LaVO₄ [P4/nbm, No. 125], (100)-oriented surface, film 5.7 angstroms in thickness by DFT-HSE06 => calculated E_g^dir 4.924 eV